Calculated properties

formula	space group	case	method	remark	result
Pb2ZrNbO6	P4/mmm	(001) in-plane biaxial strain of +2%	SevenNet-0 (machine-learned potential)	-	energy relative to the unstrained cell 10.67 meV/atom; mean in-plane stress, positive in tension 5.681 GPa
Rb2PbO3	Cmcm	uniaxial strain ε = +0.8% along [100]	SevenNet-0 (machine-learned potential)	-	energy relative to the unstrained cell 0.236 meV/atom; uniaxial stress, positive in tension 0.434 GPa
ordered Mg0.5Zn0.5O	P3m1	uniaxial strain ε = +1.6% along [0001]	rigid-ion Morse (force field)	-	energy relative to the unstrained cell 0.743 meV/atom; uniaxial stress, positive in tension 1.331 GPa
ScGa2AlO6	R3	(0001) in-plane biaxial strain of -1%	PBEsol	-	energy relative to the unstrained cell 3.057 meV/atom; mean in-plane stress, positive in tension -4.677 GPa
4H hexagonal silver	-	uniaxial strain ε = +0.75% along [1-100]	EAM (force field)	-	energy relative to the unstrained cell 0.245 meV/atom; uniaxial stress, positive in tension 0.614 GPa
ordered In0.5GaAl0.5O3	Cm	uniaxial strain ε = -2% along [100]	SevenNet-l3i5 (machine-learned potential)	-	energy relative to the unstrained cell 1.899 meV/atom; uniaxial stress, positive in tension -2.632 GPa
Bi3SbSe3Te3	Cm	(001) in-plane biaxial strain of +2%	MACE-MPA-0 (machine-learned potential)	-	energy relative to the unstrained cell 2.424 meV/atom; mean in-plane stress, positive in tension 0.502 GPa
Pb3Zr2TiO9	Pm	(010) in-plane biaxial strain of +1.6%	r²SCAN	-	energy relative to the unstrained cell 3.985 meV/atom; mean in-plane stress, positive in tension 2.931 GPa
Rh3PtNi2Al6	P4mm	(001) in-plane biaxial strain of -2.25%	PET-OMat-S (machine-learned potential)	-	energy relative to the unstrained cell 7.046 meV/atom; mean in-plane stress, positive in tension -3.974 GPa
Cd2ZnTe3	Imm2	(010) in-plane biaxial strain of -2%	PET-MAD-S 1.6 (machine-learned potential)	-	energy relative to the unstrained cell 5.866 meV/atom; mean in-plane stress, positive in tension -1.426 GPa
luzonite-type In0.75Ga0.25As	P-43m	(001) in-plane biaxial strain of +1.5%	PET-OMat-S (machine-learned potential)	-	energy relative to the unstrained cell 2.824 meV/atom; mean in-plane stress, positive in tension 1.064 GPa
Na2CO3	C2/m	+3.6% biaxial strain in the (100) plane, other dimensions held	MACE-MPA-0 (machine-learned potential)	-	energy relative to the unstrained cell 10.22 meV/atom; mean in-plane stress, positive in tension 3.356 GPa
TiTa	Cmmm	+1% biaxial strain in the (010) plane, other dimensions held	EAM (force field)	-	energy relative to the unstrained cell 3.411 meV/atom; mean in-plane stress, positive in tension 2.967 GPa
ordered Cs2Hg0.5Cd0.5Te	R-3m	(0001) in-plane biaxial strain of +2%	PET-OMAD-S (machine-learned potential)	-	energy relative to the unstrained cell 3.439 meV/atom; mean in-plane stress, positive in tension 0.658 GPa
MgCdNF	P3m1	+1.5% biaxial strain in the (0001) plane	PBEsol	-	energy relative to the unstrained cell 2.171 meV/atom; mean in-plane stress, positive in tension 1.627 GPa
InGa2B2P5	I-4m2	+1% (001) biaxial strain, out-of-plane dimension fixed	PET-OMAD-S (machine-learned potential)	-	energy relative to the unstrained cell 2.368 meV/atom; mean in-plane stress, positive in tension 2.165 GPa
ordered In0.5Ga0.25Al0.25Sb	Pmm2	uniaxial strain ε = +1% along [010]	LDA	-	energy relative to the unstrained cell 0.636 meV/atom; uniaxial stress, positive in tension 0.675 GPa
ordered Si0.125Ge0.875	P-43m	(001) in-plane biaxial strain of -0.5%	SevenNet-l3i5 (machine-learned potential)	-	energy relative to the unstrained cell 0.383 meV/atom; mean in-plane stress, positive in tension -0.530 GPa
W6ZnSiSe6	P-6	uniaxial strain ε = +1.5% along [0001]	PET-MAD-S 1.6 (machine-learned potential)	-	energy relative to the unstrained cell 2.956 meV/atom; uniaxial stress, positive in tension 3.291 GPa
Ti4NiP	P4/mcc	(100) in-plane biaxial strain of -0.75%	PET-OMat-S (machine-learned potential)	-	energy relative to the unstrained cell 1.042 meV/atom; mean in-plane stress, positive in tension -1.515 GPa
wurtzite CuCl	P63mc	+3% biaxial strain in the (0001) plane	LDA	-	energy relative to the unstrained cell 7.692 meV/atom; mean in-plane stress, positive in tension 2.323 GPa
ordered Sn0.25Ge0.25Si0.5O2	Pmmm	+1.5% strain along [010], no Poisson relaxation	rigid-ion Morse (force field)	-	energy relative to the unstrained cell 3.027 meV/atom; uniaxial stress, positive in tension 6.666 GPa
C	-	sheet, -1% uniaxial strain in its plane, at right angles to a shortest lattice vector	LCBOP (force field)	-	energy relative to the unstrained cell 2.610 meV/atom; uniaxial stress, positive in tension -3.209 N/m
Ba2BiSbS6	C2/m	uniaxial strain ε = +1.5% along [100]	PBE	-	energy relative to the unstrained cell 0.826 meV/atom; uniaxial stress, positive in tension 0.652 GPa
Al2PAs	R3m	-1.5% biaxial strain in the (0001) plane	GFN1-xTB (tight binding)	-	energy relative to the unstrained cell 4.605 meV/atom; mean in-plane stress, positive in tension -2.341 GPa
Ta7TiC8	Pmmm	(001) in-plane biaxial strain of -0.8%	PET-OMat-S (machine-learned potential)	-	energy relative to the unstrained cell 2.694 meV/atom; mean in-plane stress, positive in tension -4.912 GPa
pyrochlore ytterbium titanate	-	(001) in-plane biaxial strain of +4.5%	PBEsol	4f levels left out	energy relative to the unstrained cell 52.70 meV/atom; mean in-plane stress, positive in tension 16.12 GPa
Ga3P2As	P3m1	+2.25% uniaxial strain along [0001], other dimensions held	PET-OMat-S (machine-learned potential)	-	energy relative to the unstrained cell 4.948 meV/atom; uniaxial stress, positive in tension 3.171 GPa
GeBiSbS4	-	two-dimensional structure, both in-plane lattice constants changed by +2%	LDA	-	energy relative to the unstrained cell 6.562 meV/atom; mean in-plane stress, positive in tension 2.745 N/m
MgFeClBr3	-	two-dimensional structure, uniaxial strain ε_yy = +4%, y in-plane and ⊥ shortest lattice vector	PET-OMat-S (machine-learned potential)	-	energy relative to the unstrained cell 5.959 meV/atom; uniaxial stress, positive in tension 1.112 N/m
nickel bromide (NiBr2)	R-3m	+2.4% (0001) biaxial strain, out-of-plane dimension fixed	CHGNet 0.3.0+D3(BJ) (machine-learned potential)	-	energy relative to the unstrained cell 4.803 meV/atom; mean in-plane stress, positive in tension 1.353 GPa
ordered Zr0.5Ti0.5O2	P2/c	(010) in-plane biaxial strain of -1%	HSE06	doubtful: it includes the strain energy of another functional's geometry	energy relative to the unstrained cell 1.539 meV/atom